Computed values

Formula & System & Method & Remark & Result \\
\hline
P-doped (11-21)[1-100] symmetric tilt GB in hcp Ru & solute at the most compressed Ru site of the GB, 1 atom per 0.84 nm² & r2SCAN & this method missed its lab check & ΔE_seg (bulk Ru substitutional reference, negative = exothermic segregation) -0.16 eV \\
Co at the coincidence interface of Ru(0001) with β-Si3N4(0001) & one solute atom per 1.58 nm², matched at 25:3 surface cells, rotated by 30°, Si3N4 strained by 2.6% and 2.6% & RPBE & not checked against measurements; an idealized interface, with no sites tried inside the Si3N4 & ΔE_seg for the most stable segregation site, bulk Ru substitutional reference (negative = attractive) -0.65 eV \\
tungsten at the coincidence interface joining Ru(0001) to a graphene bilayer & one solute atom per 0.82 nm², matched at 13:16 surface cells, rotated by 13.9°, graphene strained by -1% and -1% & RPBE+D4 & not checked against measurements; an idealized interface, with no sites tried inside the graphene & ΔE_seg for the most stable segregation site, bulk Ru substitutional reference (negative = attractive) -0.39 eV \\
copper at the coincidence-lattice interface between the (0001) face of Ru and the (001) face of TiN & solute on the most compressed Ru site, one per 1.01 nm², 16:11 cell match, 4.3° rotation, TiN strain 3.1% and -0.2% & r2SCAN & not checked against measurements; an idealized interface, with no sites tried inside the TiN & ΔE_seg (bulk Ru substitutional reference, negative = exothermic segregation) -0.45 eV \\
P at the Ru(0001)/Si-terminated 3C-SiC(111) coincidence interface & interfacial solute density of one atom per 0.76 nm², 4:3 surface cells in coincidence at 30°, SiC side strained by 1.4% and 1.4% & r2SCAN & not checked against measurements; an idealized interface, with no sites tried inside the SiC & ΔE_seg for the most stable segregation site, bulk Ru substitutional reference (negative = attractive) -1.01 eV \\
P-segregated Ru(0001)/α-quartz SiO2(0001) coincidence interface, O-terminated & interfacial solute density of one atom per 0.82 nm², 13:4 surface cells in coincidence at 13.9°, SiO2 side strained by -0.9% and -0.9% & PBEsol & not checked against measurements; an idealized interface, with no sites tried inside the SiO2 & ΔE_seg for the most stable segregation site, bulk Ru substitutional reference (negative = attractive) -1.86 eV \\
Co-segregated Ru(0001)/wz-AlN(000-1) coincidence interface, N-terminated & solute on an Ru site 1.0 Å from the interface, one per 0.76 nm², 4:3 cell match, 30° rotation, AlN strain 0.5% and 0.5% & r2SCAN & not checked against measurements; an idealized interface, with no sites tried inside the AlN & ΔE_seg (bulk Ru substitutional reference, negative = exothermic segregation) -0.33 eV \\
zinc at the coincidence interface joining Ru(0001) to bcc Ta(110) & one solute per 0.76 nm² of interface, lattice-matched at 6:5 surface cells with a 19.5° twist, mismatch strain of 0.2% and -1.8% taken up by Ta & r2SCAN & not checked against measurements; an idealized interface, with no sites tried inside the Ta & ΔE_seg for the most stable segregation site, bulk Ru substitutional reference (negative = attractive) -0.41 eV \\